Crystal; Space group; Functional; Remark; Result
marcasite-type RuSb2; Pnnm; DFT-r2SCAN; -; "avg. Bader charge (Ru) -0.40 e; avg. Bader charge (Sb) 0.20 e"
Y-Ni-Sn compound Y2NiSn; No. 11; DFT-r2SCAN; -; "real relative permittivity (n² − k²) at 633 nm -0.94; imaginary relative permittivity (2nk) at 633 nm 19"
Sr-Mg-Sn compound SrMg4Sn3; No. 123; DFT-r2SCAN; -; "real relative permittivity (n² − k²) at 633 nm 24; imaginary relative permittivity (2nk) at 633 nm 18"
potassium thallium gallium iodide (KTlGa2I4); No. 10; r2SCAN+rVV10; -; "energy above hull (E_hull) 108 meV atom⁻¹; cohesive energy of the solid 2.62 eV/atom; D_calc 4.80 g/cm^3; DFT+SOC formation energy -0.691 eV/atom"
YPt2GeSi; No. 129; DFT-r2SCAN; metallic, and in good metals electrons carry most of the heat; "bulk/shear modulus ratio 4.66; longitudinal speed of sound 4.27 km/s; transverse elastic wave velocity vt 1.74 km/s; average sound velocity 1.97 km/s; Debye temperature θD 225 K; minimal lattice thermal conductivity (k_min) 0.63 W m-1 K-1"
YBiBr6; C2; r2SCAN+rVV10; -; cell volume per atom 34.9 Å³ per atom
Cu2NiGeSe4; No. 5; DFT-r2SCAN; -; "partial DOS of Cu 3d states at EF per eV and Cu atom 0.050; partial DOS of Ni 3d states at EF per eV and Ni atom 0.33; partial DOS of Ge 4s states at EF per eV and Ge atom 0.029; partial DOS of Ge 4p states at EF per eV and Ge atom 0.013; partial DOS of Se 4p states at EF per eV and Se atom 0.065"
rubidium lithium indium phosphide (Rb2LiInP2); No. 72; r2SCAN+rVV10; -; energy offset between the first and second valence bands 0.12 eV